We ran HSE06 on Br6Cs2HgSn (R-3) and found that its volume is 37.5 Å³/atom. When Nb6CN5 (P-6m2) is calculated with HSE06, the volume is 10.8 Å³/atom. When Mg3RhCu2 (P-3m1) is calculated with PET-OMat-S (machine-learned potential), the volume is 15.4 Å³/atom. When boron sulfide (B2S3) (Cmc2_1) is calculated with PBEsol, the bulk modulus is 77 GPa. As measured, ZrO2 (P42/nmc) has a thermal conductivity of 2.5 W/(m K) (tetragonal, ceramic, 293 K, Y2O3-stabilised (Y-TZP)) and a thermal conductivity of 2.3 W/(m K) (TZP ceramic). We ran PET-MAD-S 1.6 (machine-learned potential) on tetragonal zirconia and found that its mean lattice thermal conductivity at 300 K is 4.842 W/(m K), its lattice thermal conductivity across the c axis at 300 K is 5.309 W/(m K), its lattice thermal conductivity along the c axis at 300 K is 3.909 W/(m K) and its mean lattice thermal conductivity at 300 K with a single isotope of each element is 4.857 W/(m K). When Mg2Sb2Sr (I4/mmm) (lattice parameters set to SrMg2Bi2 values) is calculated with HSE06, the theoretical smallest direct gap is 1.414 eV and the median energy of the optical transitions is 3.678 eV. When ordered Ga0.25Al0.75Sb0.25As0.75 (P3m1) is calculated with TASK, the hole mass (harmonic mean over directions) is 0.283 m_e. In the lab, unstrained GaN (hexagonal, P63mc) shows a band gap of 3.4 eV. When wurtzite GaN (P63mc) (+2.4% uniaxial strain along [1-100], other dimensions held) is calculated with B3LYP, the theoretical band gap is 3.34 eV. When CoPd7 (Fm-3m) is calculated with PBEsol+SOC, the density of states within about 0.2 eV of the Fermi level is 1.670 states/eV per atom, the largest spin moment on one atom is 2.139 μB and the largest orbital moment on one atom, in size is 0.142 μB. We ran PBEsol on ordered Sc0.5Ga0.5N (R-3m) (uniaxial strain ∥ [0001]: -2%) and found that its energy relative to the unstrained cell is 5.146 meV/atom and its uniaxial stress, positive in tension is -7.756 GPa. When Ir2Bi2SeS (P21) is calculated with vdW-DF3-opt1, the energy of mixing from IrBiSe and IrBiS in the P213 structure is 8.819 meV/atom. We ran r2SCAN on zinc hexafluorozirconate (ZnZrF6) (R-3) and found that its mean electronic relative permittivity is 2.118, its long-wavelength refractive index (mean over directions) is 1.455 and its birefringence (extraordinary less ordinary index) is 0.000.